cubic Bi1 F6 Fr2 Rb1 [Fm-3m]
functional: PET-MAD-S 1.6 (machine-learned potential)
volume: 24 Å³/atom

beta-magnesium silicide, +1% isotropic strain within the (001) plane
functional: PET-MAD-S 1.6 (machine-learned potential)
energy relative to the unstrained cell: 1.892 meV/atom
mean in-plane stress, positive in tension: 1.407 GPa

monoclinic NiV2O6 (nickel metavanadate) [C2/m]
functional: r2SCAN
remark: doubtful: it relaxed to a cell whose proportions differ from the given one's by over 8%
computed band gap: 1.9 eV

trigonal C6 Mo2 Nb1 Ta3 [P3m1]
functional: LDA
computed band gap: 0.0 eV

Ge3In2S6 [R3m]
functional: HSE06
remark: doubtful: it includes the strain energy of another functional's geometry
energy of formation: -0.3 eV/atom

tetragonal Sn1 Ta1 [I4/mmm]
functional: HISS
density of states within about 0.2 eV of the Fermi level: 0.533 states/eV per atom
mean Fermi velocity: 4.533 10⁵ m/s

orthorhombic Ba2 Bi2 Cd1 [Cmc21]
functional: HSE06
mean electron mass: 0.07 m_e

rhombohedral Au1 Ba1 In1 Zn1 [R3m]
functional: PET-OMAD-S (machine-learned potential)
energy of formation: -0.4 eV/atom

KScSe2 [R-3m]
functional: AM05
energy of formation: -1.7 eV/atom

orthorhombic La3 P2 Te1 [Immm]
functional: r2SCAN
volume: 30 Å³/atom

Cu3Au-type Ni3In, uniaxial [001] strain of -1.2%
functional: WC
density of states within about 0.2 eV of the Fermi level: 1.029 states/eV per atom
mean Fermi velocity: 2.314 10⁵ m/s
spin polarisation near the Fermi level: -47.01 %
largest spin moment on one atom: 0.261 μB

tetragonal Ir1 Pd1 Ti6 [I4/mmm]
functional: PBEsol
bulk modulus: 155 GPa